First-principles data

We ran B3LYP-D4/C-PCM with no outer waters on aqueous [SrCl(OH)(H2O)5] (distorted pentagonal bipyramidal, singlet) and found that its highest harmonic wavenumber is 3847 cm-1.

We ran rev-vdW-DF2 on the band of the Si-O stretch of OH bonded to Si (mixed with the motion of the slab's own bonds; the higher in wavenumber of 2 such; 2 modes per cell) at the reacting site before the step O-H* + O-Hf(C5H5)(NMe2)2* → (O)2Hf(C5H5)(NMe2)* + HNMe2 (earlier: HfCp(NMe2)3 binds at O-H and loses NMe2 as HNMe2) on a-SiO2 terminated by OH at an areal density of 4.1 nm⁻² (1.5 nm² per periodic cell) (remark: not checked against measurements; one small patch, and a learned potential made the glass) and found that its infrared intensity (per cell, field normal to the surface) is 300 km/mol.

When the AlCl2 + CuI → AlCl2I + Cu reaction with all species adsorbed on Al-terminated θ-CuAl2(001) is calculated with rev-vdW-DF2 (remark: this method puts whole depositions too far uphill; the surface itself rearranges), the reaction energy (each species adsorbed separately) is 0.18 eV.

When La substituting for Ga in alpha-gallium sesquioxide in R-3c is calculated with DD-RSH-CAM (remark: less sure for a partly filled d or f shell; the host's gap may be too wide), the transition level above valence band (+3/+1) is 1.32 eV, the transition level below conduction band (+3/+1) is 4.59 eV, the transition level above valence band (+1/0) is 1.63 eV and the transition level below conduction band (+1/0) is 4.27 eV.

We ran PBE0-D3(BJ)//ωB97X-D3(BJ) on the gas-phase ligand exchange Al(CH3CH(CH3)O)(CH3)2 + SiH3N(CH3)2 → Al(N(CH3)2)(CH3)2 + SiH3OCH(CH3)2 (remark: not checked against measurements) and found that its reaction enthalpy at 298 K is 6.4 kJ/mol.

We ran scalar-relativistic CCSD(T) on an isolated pair of neutral Te and Hg atoms (lowest electronic state found, spin-unrestricted) (remark: unlike r2SCAN's) and found that its net number of unpaired spins (2.6 Å apart) is 0.00.

When gaseous RhCl4 (name: rhodium tetrachloride) is calculated with PBE0-D3(BJ)//ωB97X-D3(BJ), the electronic energy of the quartet relative to the doublet is 0.15 eV.

When polar orthorhombic (Pca2_1) Hf0.5Zr0.5O2, Ga on 6.25% of cation sites, Sc on 6.25% of cation sites, compensating O vacancies on 3.12% of O sites (at zero stress, single quasirandom Hf14Zr14Ga2Sc2O62 supercell without domain walls, tensor axes: 1 long axis, 3 along P (P = 0 in fluorite)) is calculated with DFT (r2SCAN) (remark: not checked against measurements; a more distorted form of the stress-free polar phase is lower), the piezoelectric constant d33 is -2.3 pm/V, the piezoelectric constant d31 is -4.7 pm/V, the piezoelectric constant d32 is -1.9 pm/V, the piezoelectric constant d15 is -4.1 pm/V, the piezoelectric constant d24 is 7.6 pm/V and the piezoelectric constant d33,f of a clamped film (along c) is -4.13 pm/V.

We ran r2SCAN+rVV10 on Sc-doped wurtzite AlN with Sc on 33.3% of cation sites (σ = 0, monodomain, single SQS configuration, Al32Sc16N48) and found that its elastic constant C11 is 314 GPa, its elastic constant C12 is 152 GPa, its elastic constant C13 is 135 GPa, its elastic constant C33 is 209 GPa and its elastic constant C44 is 103 GPa.

We ran PW6B95-D3(BJ)//ωB97X-D3(BJ) on the exchange reaction SiH(CH3)3(g) + AlH3(g) → SiH2(CH3)2(g) + AlH2(CH3)(g) (remark: not checked against measurements) and found that its reaction enthalpy at 298 K is -1.0 kJ/mol.

We ran harmonic transition-state theory on optB88-vdW//rev-vdW-DF2 on the reaction TiHCl3* → TiCl3* + H* on Al-terminated Al3Ti(110) (remark: the same calculation in rev-vdW-DF2 missed its lab check on barriers) and found that its log10 of the forward rate constant in s⁻¹ (200 °C) is 6.1, its log10 of the forward rate constant in s⁻¹ (300 °C) is 7.4, its log10 of the forward rate constant in s⁻¹ (400 °C) is 8.4 and its log10 of the backward rate constant in s⁻¹ (300 °C, per site at unit coverages) is 10.4.

When an O atom (bonded to 2 In and 2 Zn; 3.57 Å from the defect) at an O vacancy holding one H (charge +1; as H on metal; the missing O was bonded to 4 In; nearest metals In at 2.1 Å, In at 2.1 Å, In at 2.4 Å, In at 2.5 Å and In at 3.6 Å) in amorphous In-Zn-O with In:Zn = 1:1 is calculated with DFT (r2SCAN) (remark: such values missed their lab check; a learned potential made the glass; the sign means little, as η is near 1), the quadrupole coupling C_Q of ¹⁷O is 3.28 MHz and the field-gradient asymmetry η is 0.99.

We ran DFT (r2SCAN) on a Ga atom (neighbours O at 1.85, 1.87, 1.87 and 1.88 Å; nearest metal In at 3.17 Å; 3.57 Å from the defect) at interstitial H (charge +1; as a hydroxyl; nearest metals Ga at 2.3 Å, Ga at 2.3 Å, Zn at 2.4 Å, Zn at 2.5 Å and In at 2.6 Å) in amorphous In-Ga-Zn oxide (In:Ga:Zn = 2:2:1) (remark: such values missed their lab check; a learned potential made the glass; includes a lasting rearrangement of the glass) and found that its quadrupole coupling C_Q of ⁷¹Ga is -13.4 MHz and its field-gradient asymmetry η is 0.64.

When the reaction [C2H5O]* + Mo(CO)6 → [C2H5O]Mo(CO)5* + CO at a full inhibitor layer of ethanol (bound by EtOH + OH* → C2H5O* + H2O; 5.4 per nm²) on amorphous Al2O3 with 7.2 OH per nm² (1.11 nm² cell) is calculated with ωB97M-V//r2SCAN+rVV10 (remark: not checked against measurements; one patch of a glass that a learned potential made; the slab has a lower form), the transition-state energy (relative to the separated reactants) is 0.88 eV, the activation barrier (from the adsorbed state) is 1.53 eV, the reaction energy (from the separated reactants to the adsorbed products) is 0.87 eV and the reaction energy (from the separated reactants to the separated products) is 0.89 eV.

We ran r2SCAN+rVV10 on the band of the C-H stretch of CH3 bonded to Ru and Si (the highest in wavenumber of 3 such; 2 modes per cell) at the reacting site before the step Cl* + SiMe3* → SiMe3Cl (earlier: SiMe3Cl dissociates at its bond to Cl) on Ru(0001) with no preadsorbed species (1.0 nm² per periodic cell) (remark: such values missed their lab check in r2SCAN+rVV10) and found that its harmonic wavenumber (intensity-weighted mean) is 3022 cm-1, its anharmonic wavenumber (Morse estimate) is 2892 cm-1 and its harmonic wavenumber with D in place of H is 2193 cm-1.

We ran DD-r2SCAN on the As vacancy in aluminium arsenide (AlAs) (lowest-energy structure taken separately for each charge) (remark: not checked against measurements) and found that its isotropic principal value of the elastic dipole (positive if it expands the crystal) (charge +3, Fermi level at the valence band top) is 9.0 eV.

We ran PBEsol + Boltzmann transport with a constant mean free path on Ca3Pd in Pnma (relaxed using the r2SCAN functional, c the shortest axis and b the longest) (remark: the same calculation in r2SCAN missed its lab check; the mean Hall coefficient's sign depends on the scattering that is assumed) and found that its apparent carrier density from the size of the mean Hall coefficient at 295 K is 1.53 ×10²² cm⁻³ and its Hall mobility at 295 K per nm of mean free path is 1.37 cm²/(V s).

We ran DFT (r2SCAN) on an O atom (bonded to 3 In and 1 Ga at 1.98 to 2.32 Å) in amorphous InGaZnO_x (In/Ga/Zn molar ratio 4/1/1) (pristine structure from quench run 4) (remark: such values missed their lab check; a learned potential made the glass) and found that its quadrupole coupling C_Q of ¹⁷O is 2.20 MHz and its field-gradient asymmetry η is 0.57.

We ran DFT (r2SCAN) on Sn substituting for As in gallium monoarsenide (GaAs) (lowest-energy structure taken separately for each charge) and found that its isotropic principal value of the elastic dipole (positive if it expands the crystal) (charge -1, Fermi level at the valence band top) is 5.8 eV.

When hcp elemental cadmium in P6_3/mmc is calculated with RPBE + Boltzmann transport with electron-phonon scattering (remark: the phonons aren't converged), the phonon-limited resistivity at 295 K (along a) is 15.8 μΩ cm, the phonon-limited resistivity at 295 K (along c) is 29.5 μΩ cm, the phonon-limited resistivity at 295 K (from the conductivity's mean over directions) is 18.7 μΩ cm and the electron mean free path at 295 K, as ρλ over the phonon-limited resistivity is 5.92 nm.

When a single F adatom on Cu(111) is calculated with r2SCAN+rVV10, the distance to the nearest Cu atom (at the easiest hop's saddle) is 1.98 Å, the height above the clean surface's outermost atom (at the easiest hop's saddle) is 1.54 Å, the Bader charge (at the easiest hop's saddle) is -0.72 e and the magnitude of its Hirshfeld spin moment (at the easiest hop's saddle) is 0.00 μB.

When a dangling bond of Ge3≡Ge• type near the Ge(001)/HfO2 interface (0.7 Å into the Ge from interface 2, the lower (001) face of Ge against HfO2, total charge 0, reaction: Ge• + H2 → Ge-H + H) is calculated with LC-ωPBE (remark: one path at one site in one model; the released atom ends up bonded, not free; an end point may not be fully relaxed; may include a change elsewhere in the stack; more than one step, with one saddle converged; not checked against measurements), the reverse barrier is 0.67 eV.

We ran ωB97X-D3(BJ) on the reactant complex of the gas-phase ligand exchange Rh(CH2CHCH2)3 + Al(CH3)2Cl → Rh(CH2CHCH2)2Cl + Al(CH2CHCH2)(CH3)2 (singlet) and found that its entropy at 298 K and 1 bar relative to the separated reactants is -205.4 J/(mol K), its Rh-Al distance (additional bond between the two reactants) is 2.73 Å, its Rh-Al Mayer bond order (additional bond between the two reactants) is 0.19 and its total Hirshfeld charge on the first reactant's atoms is 0.40 e.

We ran HSE06 on r2SCAN geometries on an O atom (bonded to 2 In, 1 Ga and 1 Zn; 3.45 Å from the defect) at an O vacancy holding one H (charge +1; as H on metal; the missing O was bonded to 1 Ga and 3 Zn; nearest metals Ga at 1.8 Å, Zn at 1.9 Å, Zn at 2.9 Å, Zn at 3.1 Å and Ga at 3.3 Å) in InGaZnO4 (amorphous, quench rate = 3 K/ps) (remark: such values missed their lab check; a learned potential made the glass; includes a lasting rearrangement of the glass; the sign means little, as η is near 1) and found that its quadrupole coupling C_Q of ¹⁷O is 2.32 MHz.